compound  system  theory  remark  result
a-Si3N4 with an areal density of 4.3 per nm² for NH2 and 4.3 per nm² for NH  reaction MoOF4 → MoOF3* + F* at a full inhibitor layer of acetylacetone (enol) (bound by Hacac + NH2* → C5H7O2* + NH3; 3.4 per nm²), less one molecule per cell,, 1.16 nm² surface unit cell, gas-phase pressure of 10 Pa  transition-state theory on optB88-vdW//r2SCAN+rVV10  not checked against measurements; an unconfirmed saddle; its edge-sharing tetrahedra may be unusually reactive; one patch of a glass that a learned potential made; other bonds change too; the slab has a lower form; with estimated vibrations  log10 of the net turnover frequency in s⁻¹ at 250 °C, neglecting competing reactions -9.9; log10 of the net turnover frequency in s⁻¹ at 400 °C, neglecting competing reactions -8.2; log10 of the net turnover frequency in s⁻¹ at 550 °C, neglecting competing reactions -7.1
a-SiO2 (4.1 OH/nm²)  reaction O-H* + MoO2Cl2 → O-MoO2Cl* + HCl at a full inhibitor layer of pyridine (bound by pyridine → pyridine*; 2.1 per nm²), 1.45 nm² surface unit cell, gas-phase pressure of 10 Pa  transition-state theory on ωB97M-V//r2SCAN+rVV10  not checked against measurements; one patch of a glass that a learned potential made; the slab has a lower form; with estimated vibrations  log10 of the net turnover frequency in s⁻¹ at 250 °C, neglecting competing reactions -0.7; log10 of the net turnover frequency in s⁻¹ at 400 °C, neglecting competing reactions -0.6; log10 of the net turnover frequency in s⁻¹ at 550 °C, neglecting competing reactions -0.5
amorphous Al2O3 with 7.2 OH per nm²  reaction [C2H5O]* + MoOCl4 → Cl* + [C2H5O]MoOCl3 at a full inhibitor layer of ethanol (bound by EtOH + OH* → C2H5O* + H2O; 5.4 per nm²), 1.11 nm² cell, gas at 10 Pa  transition-state theory on rev-vdW-DF2//r2SCAN+rVV10  not checked against measurements; from a constrained structure, not a true saddle; one patch of a glass that a learned potential made; the slab has a lower form; with estimated vibrations  log10 of the net turnover frequency in s⁻¹ at 250 °C, neglecting competing reactions -0.3; log10 of the net turnover frequency in s⁻¹ at 400 °C, neglecting competing reactions -0.3; log10 of the net turnover frequency in s⁻¹ at 550 °C, neglecting competing reactions -0.2
a-HfO2 (6.7 OH/nm²)  reaction O-H* + HfCp(NMe2)3 → O-Hf(C5H5)(NMe2)2* + HNMe2 (HfCp(NMe2)3 = (cyclopentadienyl)tris(dimethylamido)hafnium) at a full inhibitor layer of butyl(dimethylamino)dimethylsilane (bound by SiMe2(nBu)(NMe2) + H* → SiC6H15* + C2H7N; 2.5 per nm²), 1.19 nm² surface unit cell, gas-phase pressure of 10 Pa  transition-state theory on rev-vdW-DF2//r2SCAN+rVV10  not checked against measurements; from a constrained structure, not a true saddle; one patch of a glass that a learned potential made; the final products' energy is unknown; with estimated vibrations  log10 of the net turnover frequency in s⁻¹ at 150 °C, neglecting competing reactions -77.1; log10 of the net turnover frequency in s⁻¹ at 250 °C, neglecting competing reactions -63.7; log10 of the net turnover frequency in s⁻¹ at 350 °C, neglecting competing reactions -54.6
pristine Ru(0001)  reaction RuCp2 → C10H9Ru* + H* (by C-H scission; RuCp2 = bis(cyclopentadienyl)ruthenium) at a full inhibitor layer of acetylacetone (enol) (bound by Hacac → C5H7O2* + ½ H2; 2.5 per nm²), less one molecule per cell,, 1.57 nm² surface unit cell, gas-phase pressure of 10 Pa  transition-state theory on optB88-vdW//r2SCAN+rVV10  not checked against measurements; assumes that the H is carried off; with estimated vibrations  log10 of the net turnover frequency in s⁻¹ at 150 °C, neglecting competing reactions 4.2; log10 of the net turnover frequency in s⁻¹ at 250 °C, neglecting competing reactions 3.9; log10 of the net turnover frequency in s⁻¹ at 350 °C, neglecting competing reactions 3.4